Computed values

[r2SCAN meta-GGA] Sr2CmO4 (No. 55): nearest neighbours (Cm–O) = 2.11 Å, nearest neighbours (Sr–O) = 2.46 Å